First-principles data

Formula & Space group & Functional & V/N [Å^3/atom] \\
\hline
AgK3S2 & Ibam & r²SCAN+rVV10 & 30.9 \\
Ir2MnNi & P-6m2 & r2SCAN meta-GGA & 13.2 \\